DFT results

| Formula | Symmetry | System | Theory | Remark | Result | observed |
|---|---|---|---|---|---|---|
| layered antiperovskite Na$_{4}$OI$_{2}$ | - | - | DFT (r2SCAN) | - | theoretical VBM–CBM gap 3.0 eV | - |
| trigonal CsBa$_{2}$YPa$_{2}$O$_{9}$ | P-3m1 | - | hybrid DFT (HSE06) | - | theoretical VBM–CBM gap 5.3 eV | - |
| orthorhombic W$_{4}$NiB$_{4}$H | Immm | - | DFT (r2SCAN) | - | ΔH$_{f}$ -0.3 eV/atom | - |
| tetragonal SrZn$_{2}$ | P4$_{2}$/mmc | - | DFT (r2SCAN) | - | ΔH$_{f}$ -0.2 eV/atom | - |
| TlTaS3 | P63mc | - | DFT (r2SCAN) | - | total magnetic moment per atom 0.0 μ_B/atom | - |
| Be₄YKN₄ | No. 140 | - | hybrid DFT (HSE06) | - | theoretical VBM–CBM gap 2.5 eV | - |
| trigonal KPbVO$_{4}$ | P-3m1 | - | DFT (r2SCAN) | - | average volume per atom 16 Å3/atom | - |
| MnBO3 | R-3 | - | r2SCAN+rVV10 | the magnetic order is undecided | max. atomic moment 4.13 μB; μ_0M_s 0.26 T; FM stabilisation energy against the most favourable competing order -5 meV per magnetic atom | - |
| monoclinic CoFe$_{2}$O$_{2}$F$_{4}$ | P2$_{1}$ | - | r2SCAN+U | - | total magnetic moment per atom 0.0 μ_B/atom | - |
| monoclinic NaHF(BF$_{4}$) | Pc | - | hybrid DFT (HSE06) | - | theoretical minimum direct energy gap 10.17 eV | - |
| nadorite (PbSbO$_{2}$Cl) | - | - | DFT (r2SCAN) | - | ΔH$_{f}$ -1.5 eV/atom | - |
| monoclinic NaCu$_{4}$S$_{4}$ | P2/m | - | DFT (r2SCAN) | - | D$_{calc}$ 4.02 g/cm3; energy above the lowest-energy combination of other phases 51 meV atom⁻¹; E$_{coh}$ 3.60 eV/atom; DOS(E$_{F}$) 0.92 per eV per atom | - |
| manganosite (manganese monoxide) | - | - | DFT (r2SCAN) | - | bulk modulus B 165 GPa | bulk modulus 149 GPa (300 K, adiabatic, isotropic average) |
| triclinic Fe$_{4}$Mo$_{2}$O$_{13}$ | P-1 | - | DFT (r2SCAN) | - | D$_{calc}$ 4.18 g/cm3; E$_{coh}$ 5.23 eV/atom | - |
| TlAgS | Cmcm | - | r2SCAN+rVV10 | - | average volume per atom 25 Å3/atom | - |
| orthorhombic Rb$_{5}$Ag$_{2}$F$_{8}$ | Immm | - | DFT (PBE) | - | D$_{calc}$ 3.82 g/cm3; energy above the lowest-energy combination of other phases 54 meV atom⁻¹; E$_{coh}$ 3.33 eV/atom | - |
| Ca3Mn2P2F4 | I4/mmm | transition: Néel | r2SCAN disordered spins | - | mean-field estimate of T_N from the spin-disordered state 1698 K | - |
| orthorhombic Tl$_{2}$Cu$_{2}$SnSe$_{4}$ | Ibam | - | r2SCAN+rVV10 | - | bulk modulus B 35 GPa | - |
| LiAlF4 | P2/c | - | DFT (r2SCAN) | - | total magnetic moment per atom 0.0 μ_B/atom | - |
| Cs2PtAs2 | Cmcm | - | HSEsol | - | average volume per atom 35 Å3/atom | - |
| cubic Cu$_{2}$Be$_{3}$S$_{4}$ | P-43m | - | DFT (PBE) | - | total magnetic moment per atom 0.0 μ_B/atom | - |
| CsCl-type lead sulphide | - | - | r2SCAN+rVV10 | - | D$_{calc}$ 8.41 g/cm3; energy above the lowest-energy combination of other phases 241 meV atom⁻¹; E$_{coh}$ 3.52 eV/atom; DOS(E$_{F}$) 0.22 per eV per atom | PbS (NaCl type, Fm-3m): cohesive energy 135.9 kcal/mol; PbS (phase not stated): density 7500 kg/m³, or 7.5 g/cm³ (cubic) |
| tetragonal ZrSiO | P4/nmm | - | DFT (PBE) | - | average volume per atom 13 Å3/atom | - |
| Li3CuO3 | P42/mnm | - | DFT (r2SCAN) | - | theoretical minimum direct energy gap 1.67 eV | - |
| monoclinic Rb$_{2}$Pb$_{2}$S$_{3}$ | C2/c | - | a learned potential, which relaxed it where DFT didn't | - | equilibrium volume predicted by a machine-learned interatomic potential 33.15 Å3/atom; ML-potential formation energy at its own relaxed geometry -0.854 eV/atom; energy relative to competing phases after MLIP-only relaxation 6 meV atom⁻¹ | - |
| monoclinic YZrN | P2$_{1}$/m | ISPIN = 1 | rev-vdW-DF2 | - | D$_{calc}$ 5.91 g/cm3; DOS(E$_{F}$) 0.557 per eV per atom | - |
| orthorhombic GaAlS$_{2}$ | P2$_{1}$2$_{1}$2$_{1}$ | - | DFT (r2SCAN) | - | total magnetic moment per atom 0.0 μ_B/atom | - |
| LaMnAsSe | Pmmn | - | DFT (r2SCAN) | - | total magnetic moment per atom 0.0 μ_B/atom | - |
| tetragonal YAu$_{2}$ | I4/mmm | - | DFT (r2SCAN) | - | D$_{calc}$ 12.81 g/cm3; energy above the lowest-energy combination of other phases -79 meV atom⁻¹; E$_{coh}$ 4.57 eV/atom; DOS(E$_{F}$) 0.35 per eV per atom | - |
| orthorhombic lithium cadmium vanadate (LiCdVO$_{4}$) | Cmcm | - | r2SCAN+U | - | theoretical minimum direct energy gap 3.34 eV | - |
| rhombohedral YBiTe$_{3}$ | R-3m | - | r2SCAN+rVV10 | - | D$_{calc}$ 6.47 g/cm3; energy above the lowest-energy combination of other phases 37 meV atom⁻¹ | YBiTe3 (Bi2Te2S type, R-3m): density 6.7 g/cm³ (X-ray density) |
| monoclinic mercurous sulphate (Hg$_{2}$SO$_{4}$) | P2/c | - | r2SCAN+rVV10 | - | bulk modulus B 49 GPa | - |